Computed values

compound & theory & remark & 0 K thermochemical threshold energy [eV] \\
\hline
gas-phase dissociative electron attachment e⁻ + TeCl(NHtBu) → TeCl + NHtBu⁻ & B2GP-PLYP-D3(BJ)//ωB97X-D3(BJ) & not checked against measurements & 1.56 \\